Simulation summary

Q: What does r²SCAN+rVV10 give for the band of the Si-O stretch of OH bonded to Si (mixed with the bend of OH bonded to Si; motion of the slab's own bonds; 3 modes per cell) at the reacting site before the step O-H* + Mo(NtBu)2(NMe2)2 → O-Mo(NtBu)2(NMe2)* + HNMe2 on SiO2(101) (α-cristobalite, 4.9 single silanols/nm²) (1.6 nm² per periodic cell)?
A: The ⟨d⟩ of the stretching bonds is 1.630 Å, the Cartesian force constant of the bonded pair projected onto the bond axis is 26.2 eV/Å² and the band composition (share of the assigned motion) is 52 %.

Q: What does r²SCAN+rVV10 give for the band of the Si-H stretch of SiH bonded to three Si (one mode per cell) at the reacting site after the step GeH4(g) → GeH3* + H* (at two bonded surface atoms (bare Si and bare Si)) on otherwise H-terminated Si(110) (1.3 nm² per periodic cell) (remark: the product may have lower forms)?
A: The ⟨d⟩ of the stretching bonds is 1.495 Å and the Cartesian force constant of the bonded pair projected onto the bond axis is 15.8 eV/Å².